r²SCAN run on ordered Li3Se0.5S1.5 [R-3] finished: volume = 18 Å³ per atom
r²SCAN+rVV10 run on Y2BiO5 [P-1] finished: volume = 14 Å³ per atom
r²SCAN run on Ca2TiVN4 [P4mm] finished: volume = 13 Å³ per atom
r²SCAN run on K2Ti5Se8 [P2/m] finished: volume = 22 Å³ per atom
r²SCAN+rVV10 run on NaZnBi [P4/nmm] finished: volume = 25 Å³ per atom
r²SCAN run on ordered Cs0.5Rb0.5Sc3In3NO2F20 [Pm] finished: volume = 14 Å³ per atom
r²SCAN run on NbFe2Au7 [P4/nmm] finished: volume = 16 Å³ per atom
r²SCAN+rVV10 run on germanium antimonide [P-3m1] finished: volume = 28 Å³ per atom